First-principles data

## 2H-CuYO2 [P63/mmc]
PET-OMAD-S (machine-learned potential) results
bulk modulus: 124 GPa